DFT results

With PBEsol, we obtain for Sb₄CuNiC₂S₄ (Cm) a formation energy from the elements of 0.35 eV atom⁻¹.
Calculations on Ta₂Mo₂C₃ (C2/m) with PBEsol yield a formation energy from the elements of -0.45 eV atom⁻¹.
With r2SCAN+D3(BJ), we obtain for NbVO₅ (P2₁/m) a formation energy from the elements of -2.64 eV atom⁻¹.
With rVV10, we obtain for a sheet of Te₂SeO₇ (Pmn2₁) (1 layer) a formation energy from the elements of -0.81 eV atom⁻¹.
With PBEsol, we obtain for LaFe₂AsN (Cmcm) a formation energy from the elements of -0.83 eV atom⁻¹.
With PBEsol, we obtain for Pd₃TeS₂ (R32) a formation energy from the elements of -0.26 eV atom⁻¹.
With PET-OMat-S (machine-learned potential), we obtain for MnCoFe₂Pd₆Ni₆ (I4mm) a formation energy from the elements of -0.06 eV atom⁻¹.
With SevenNet-0 (machine-learned potential), we obtain for Ca₂Ag₂CuNi₇ (Pm) a formation energy from the elements of -0.13 eV atom⁻¹.
Calculations on La₂Sc₃ (R3̄m) with HSE06 (remark: doubtful: it includes the strain energy of another functional's geometry) yield a formation energy from the elements of 0.11 eV atom⁻¹.
With rVV10, we obtain for CrMnSe₄ (P2/m) a formation energy from the elements of -0.44 eV atom⁻¹.
With rev-vdW-DF2, we obtain for Ge₂Bi₃SbTe₈ (Cm) a formation energy from the elements of -0.15 eV atom⁻¹.
With MACE-MPA-0 (machine-learned potential), we obtain for Pb₄SnTe₅ (I4/mmm) a formation energy from the elements of -0.41 eV atom⁻¹.
Calculations on La4YIn5 (P4/mmm) with r2SCAN+D3(BJ)+SOC (remark: doubtful: it includes the strain energy of another functional's geometry) yield a formation energy from the elements of -0.65 eV atom⁻¹.
Calculations on La₂CuNiRu₂Ge₄ (C222) with AM05 (remark: doubtful: it includes the strain energy of another functional's geometry) yield a formation energy from the elements of -0.57 eV atom⁻¹.
With PET-OMAD-S (machine-learned potential), we obtain for ZnCd₃Ta₂N₆ (C2/m) a formation energy from the elements of -0.28 eV atom⁻¹.
Calculations on UWC2 (Pnma) with HSE06 (remark: doubtful: it includes the strain energy of another functional's geometry) yield a formation energy from the elements of -0.41 eV atom⁻¹.
Calculations on MgZr4Zn (P4/mmm) with HSE06 (remark: doubtful: it includes the strain energy of another functional's geometry) yield a formation energy from the elements of -0.06 eV atom⁻¹.
With LDA, we obtain for Ca2WO5 (C2) (remark: doubtful: it includes the strain energy of another functional's geometry) a formation energy from the elements of -3.05 eV atom⁻¹.
Calculations on CaSc₂In₃ (P4/mmm) with r2SCAN yield a formation energy from the elements of -0.53 eV atom⁻¹.
Calculations on Mg3RhCu2 (P4/mmm) with HSE06 (remark: doubtful: it includes the strain energy of another functional's geometry) yield a formation energy from the elements of -0.30 eV atom⁻¹.
Calculations on CaMg₂S₃ (P3̄m1) with N12 yield a formation energy from the elements of -1.49 eV atom⁻¹.
Calculations on Ag3AuAl4O8 (Imm2) with PBEsol yield a formation energy from the elements of -2.05 eV atom⁻¹.
Calculations on Tl2Pb2Se3 (C2/m) with PBEsol yield a formation energy from the elements of -0.41 eV atom⁻¹.
Calculations on Ca₄Cd₃HgGe₄ (I4̄2m) with LDA (remark: doubtful: it includes the strain energy of another functional's geometry) yield a formation energy from the elements of -0.49 eV atom⁻¹.
With PBEsol, we obtain for LiSrBO3 (P21/c) a formation energy from the elements of -2.70 eV atom⁻¹.
With PBEsol, we obtain for LaHO₂ (P2₁/m) a formation energy from the elements of -2.68 eV atom⁻¹.
With r2SCAN, we obtain for MnFe4Ge3 (Im-3m) (remark: doubtful) a formation energy from the elements of 0.16 eV atom⁻¹.
Calculations on Pt₄Cu₃ (I4/mmm) with PBEsol yield a formation energy from the elements of -0.08 eV atom⁻¹.
Calculations on Ag2Au2AsF (Fdd2) with PBEsol yield a formation energy from the elements of -0.12 eV atom⁻¹.
With PBEsol, we obtain for Lu₂Cu₂In (P4/mbm) a formation energy from the elements of -0.39 eV atom⁻¹.
With SevenNet-0 (machine-learned potential), we obtain for La2Co2Ge2N (C2/m) a formation energy from the elements of -0.81 eV atom⁻¹.
With r2SCAN+SOC, we obtain for Sc₃HfPd₄ (R3̄m) (remark: doubtful: it includes the strain energy of another functional's geometry) a formation energy from the elements of -0.85 eV atom⁻¹.